Calculated properties

Crystal  Symmetry  Case  measured  Method  Result
GeSi9C10  P3m1  temperature: 300  -  r²SCAN  phonon thermal conductivity along the c axis at 300 K from r2SCAN Boltzmann transport calculations 121.98 W/m-K
orthorhombic TiPbO3  Cmcm  -  TiPbO3 (P4mm): refractive index = 2.6977 (at 589 nm)  HSE06, of the electrons alone, at long wavelengths  refractive index n 2.516; optical anisotropy Δn 0.099
CaMgTe2  R-3m  -  -  G0W0 from r2SCAN (with r2SCAN's spin-orbit coupling added)  computed min. direct gap (G0W0, incl. SOC) 3.79 eV; computed energy difference between the lowest direct and fundamental quasiparticle gaps (G₀W₀ including spin–orbit coupling) 0.77 eV
tetragonal ZnCdS2  I-42d  -  -  HSE06+D3  computed energy band gap 2.70 eV